Calculated properties

With optB88-vdW, we obtain for hexagonal RbBaSb [P6_3/mmc] an E_f of -0.92 eV atom⁻¹.
With PBEsol, we obtain for monoclinic Cs2HgPo2 [C2/m] an E_f of -0.61 eV atom⁻¹.